Simulation summary

Within r2SCAN+D3(BJ)-ATM, Ti2LaBaO5 (P4/mmm) is found to have a V/N of 13.4 Å^3/atom.